| formula | symmetry | case | method | remark | result |
|---|---|---|---|---|---|
| WPdPt | Cmcm | +2.4% biaxial strain in the (100) plane | DFT (PBEsol) | - | mean atomic volume 15.3 Å³/atom |
| PtSbSe | Pmn21 | - | LAK | - | DOS near E_F (about ±0.2 eV) 0.480 states/eV per atom |
| TiV2RuN4 | P-3m1 | - | SevenNet-0 (machine-learned potential) | - | bulk elastic modulus 310 GPa |
| MnFeInGa | Pmmm | - | DFT (PBEsol) | - | density 8.584 g/cm³; mean NN distance 2.703 Å; mean Ga–neighbor distance (12 nearest neighbors) 2.724 Å; mean In–neighbor distance (12 nearest neighbors) 2.724 Å |
| LuGa4AlP6 | P3m1 | - | HSE06 hybrid DFT | - | mean atomic volume 21.8 Å³/atom |
| Zr3Pt2RuZn3 | P-62m | - | PET-OMAD-S (machine-learned potential) | - | single-crystal elastic constant C44 75.56 GPa; ν_H 0.338; longitudinal wave speed c_L in a polycrystal 4.596 km s⁻¹; S-wave velocity of the polycrystalline material 2.272 km s⁻¹; θ_D from the mean sound velocity 297.6 K |
| Ga4PAs2Sb | I-4 | - | WC | - | computed bandgap 0.35 eV |
| CrMoIr8 | P4/m | - | r2SCAN meta-GGA | without LO-TO splitting | highest-frequency Γ mode without LO–TO splitting 244 cm-1 |
| HfZrPtS6 | P3m1 | ε_biax = +0.75% in the (0001) plane | r²SCAN+D3(BJ) | - | mean atomic volume 21.4 Å³/atom |
| Ta4Cr | R-3m | - | HSE06 hybrid DFT | - | lowest zone-centre optic mode frequency (negative when imaginary) 123.6 cm-1 |
| WTi3C4 | P-6m2 | - | PET-OMAD-S (machine-learned potential) | - | lowest zone-centre optic mode frequency (negative when imaginary) -57.10 cm-1 |
| ZrAgAl | P-6m2 | +0.75% uniaxial strain along [0001] | LAK | - | DOS near E_F (about ±0.2 eV) 0.548 states/eV per atom; average v_F 4.180 10⁵ m/s; energy difference ΔE with respect to the unstrained lattice 0.221 meV atom⁻¹; stress along the uniaxial loading direction (positive for tension) 0.724 GPa |